{"formula": "Eu4PdSn", "sg": "F-43m", "xc": "PBE+U", "formation energy [eV atom⁻¹]": -0.47}